| compound | symmetry | functional | remark | energy difference ΔE with respect to the Fd-3m phase [meV per atom] |
|---|---|---|---|---|
| rutile GeO2 | P42/mnm | DFT-LDA | doubtful | -309.6 |
| MgAg2 | P6_3/mmc, #194 | PET-OMat-S (machine-learned potential) | - | -4.21 |
| SnO2 | P3_221, #154 | DFT (PBE) | - | -120.2 |
| SnS2 | Pa-3 | DFT-LDA | doubtful: it includes the strain energy of another functional's geometry | 193.3 |